Computed values

Calculations on C12H12N2Te2 in #2 (1.5 GPa) with r2SCAN+D3(BJ) (remark: doubtful: the cell isn't fully relaxed) yield a harmonic average of the effective mass of holes over crystal directions of 1.006 m0.
Calculations on K2LaNb5O15 in #127 (biaxial ε∥ = -1.2%, (001) plane) with GGA-PBEsol yield a harmonic average of the effective mass of holes over crystal directions of 2.236 m0, an energy relative to the unstrained structure of 4.279 meV/atom and a mean in-plane stress σ∥ (positive = tensile) of -4.314 GPa.